DFT (r2SCAN) run on CaMn4In8 (space group I4/mmm) finished: energy of formation = -0.15 eV/atom
r²SCAN+rVV10 run on TlEuPS4 (space group Pnma) finished: energy of formation = -1.08 eV/atom
DFT (r2SCAN) run on Ho2PdGe6 (space group Amm2) finished: energy of formation = -0.52 eV/atom
r²SCAN+rVV10 run on Na4LiBr5 (space group C2/m) finished: energy of formation = -1.78 eV/atom
DFT (r2SCAN) run on PtGa2Al (space group Cmcm) finished: energy of formation = -0.52 eV/atom
r²SCAN+U run on CrV2O5 (space group Cc) finished: energy of formation = -2.47 eV/atom
DFT (r2SCAN) run on Ag2BiZnF8 (space group P2/m) finished: energy of formation = -1.97 eV/atom
DFT (r2SCAN) run on Nb2IrGa3 (space group P63/mmc) finished: energy of formation = -0.51 eV/atom
DFT (r2SCAN) run on CaPtIn (space group Pnma) finished: energy of formation = -0.94 eV/atom
DFT (r2SCAN) run on Th2S3 (space group Pnma) finished: energy of formation = -2.23 eV/atom; vs measured: formation enthalpy = -262 kcal/mol (298 K)
DFT (r2SCAN) run on Li2SiAs2 (space group Ibam) finished: energy of formation = -0.49 eV/atom
DFT (r2SCAN) run on YAu4Ga (space group P2/m) finished: energy of formation = -0.47 eV/atom
DFT (r2SCAN) run on Ti4Cr4Si7 (space group I4/mmm) finished: energy of formation = -0.48 eV/atom
r²SCAN+U+rVV10 run on FeC4O4·2H2O (space group R-3) finished: energy of formation = -0.90 eV/atom
DFT (r2SCAN) run on BaPtAu11 (space group C2/m) finished: energy of formation = -0.23 eV/atom
DFT (r2SCAN) run on Ti3ZnIn2 (space group P4/mmm) finished: energy of formation = -0.26 eV/atom
r²SCAN+rVV10 run on C4H6BF4LiO2 (space group P212121) finished: energy of formation = -1.35 eV/atom
DFT (r2SCAN) run on PdPt2Zn (space group P21/m) finished: energy of formation = -0.34 eV/atom
DFT (r2SCAN) run on NaGeAsO5 (space group C2/c) finished: energy of formation = -1.65 eV/atom
r²SCAN+rVV10 run on C32H32N2 (space group P-1) finished: energy of formation = -0.04 eV/atom
r²SCAN+rVV10 run on Pb2InI5 (space group I4/mcm) finished: energy of formation = -0.66 eV/atom
DFT (r2SCAN) run on YNiRu2C (space group P4/mmm) finished: energy of formation = -0.21 eV/atom
DFT (r2SCAN) run on HfZnIn (space group P63/mmc) finished: energy of formation = -0.22 eV/atom
r²SCAN+rVV10 run on Y8Ge3Te3Se (space group R-3m) finished: energy of formation = -1.39 eV/atom
DFT (r2SCAN) run on VPd9Ag2 (space group P4/mmm) finished: energy of formation = -0.12 eV/atom
DFT (r2SCAN) run on Mg2CuZn2 (space group Pmmn) finished: energy of formation = -0.09 eV/atom
r²SCAN+rVV10 run on TbSb (space group Fm-3m) finished: energy of formation = -1.41 eV/atom
DFT (r2SCAN) run on Hg4SiS6 (space group Cc) finished: energy of formation = -0.37 eV/atom
r²SCAN+U run on Na2BaCrO4 (space group I-42m) finished: energy of formation = -2.26 eV/atom
r²SCAN+rVV10 run on CsCoAmSe3 (space group Cmcm) finished: energy of formation = -1.30 eV/atom
DFT (r2SCAN) run on Mg2Ni3In2 (space group R3m) finished: energy of formation = -0.20 eV/atom
DFT (r2SCAN) run on Cr2Pd2C (space group R-3m) finished: energy of formation = -0.02 eV/atom